Computed values

crystal; space group; case; functional; remark; formation enthalpy [eV per atom]
Ti3PtS3Se5; #156; -; rev-vdW-DF2; doubtful: it includes the strain energy of another functional's geometry; -1.0
Ag2AlBSe4; #82; -; HSE; doubtful: it includes the strain energy of another functional's geometry; -0.5
MgYAu2; #225; -; GGA-PBEsol; -; -0.8
CuAuAl2O4; #187; (1,1) superlattice; WC; -; -2.0
Cs2Na2SeTe; #99; -; PET-MAD-S 1.6 (machine-learned potential); -; -1.3
PtTiCu2; Cmmm; -; OFR2; -; -0.2
RbK2YI6; R-3; -; HSE; -; -1.7
IrRhZnGa; #216; -; vdW-DF2; -; -0.4
Sc2AsSe; Pmmn; -; HSE; doubtful: it includes the strain energy of another functional's geometry; -1.7
BeZnSnSiAs4; #82; -; GGA-PBEsol; -; -0.1
MgAg2TiS4; #82; -; MACE-MPA-0 (machine-learned potential); -; -0.8
Hf3Ti3Mo2Ga4; #12; -; SevenNet-0 (machine-learned potential); -; -0.4
MgCa3O4; #215; -; SCAN; doubtful: it includes the strain energy of another functional's geometry; -3.0
YScTa; #107; -; GGA-PBEsol; -; 0.2
PtCoSi; #129; -; GGA-PBEsol; -; -0.6
AgSbSe2S; #36; -; r2SCAN+D4+SOC; doubtful: it includes the strain energy of another functional's geometry; -0.1
Pt4CuAgGa2; #65; -; HSE; -; -0.5
Cu5In; P-62m; -; GGA-PBEsol; -; 0.0
CaInAlGe2; #156; -; HSE; doubtful: it includes the strain energy of another functional's geometry; -0.3
LaMgPd2Zn; #119; -; GGA-PBEsol; -; -0.6
TlPbGaCl6; #143; -; GGA-PBEsol; -; -1.1
Lu2ZrRh; #123; -; GGA-PBEsol; -; -0.4
Pb4GeS3Se2; #107; -; PBEsol+SOC; doubtful: it includes the strain energy of another functional's geometry; -0.4
Ca2AlBiO6; R3; -; MACE-MPA-0 (machine-learned potential); -; -2.4